Calculated properties

crystal & system & theory & remark & desorption energy of the etch product [eV] \\
\hline
AgCl (100) & reaction Ag(OCH3)* → Ag vacancy + Ag(OCH3)(g) at a top Ag atom (originally bonded to 4 Cl), 1.81 nm^2 surface supercell & HSE06-D3(BJ)//r2SCAN+rVV10 & not checked against measurements; the whole slab distorted, so it may not be the real surface & 2.95 \\
HfF₄(100) with an extra HfF₄ formula unit & reaction Hf(NMe2)* + 3 F* → HfF3(NMe2)(g) at the added Hf atom (originally bonded to 6 F), 1.52 nm^2 surface supercell & RPBE//r2SCAN+rVV10 & not checked against measurements & -0.06 \\
chlorinated monoclinic HfO2(-111), with 9.2 Cl per nm² & reaction Hf(CNCH3)2* + 4 Cl* → Hf vacancy + HfCl4(CNCH3)2(g) at a top Hf atom (originally bonded to 4 O and 3 Cl), 1.31 nm² cell & ωB97M-V//r2SCAN+rVV10 & not checked against measurements; a state may be metastable; includes the strain of a crowded layer; may include a rearrangement of the surface & 2.41 \\
HfF₄ (100) & reaction Hf(OH)4* → Hf vacancy + Hf(OH)4(g) at a top Hf atom (originally bonded to 6 F), 1.52 nm^2 surface supercell & RPBE//r2SCAN+rVV10 & not checked against measurements & 1.58 \\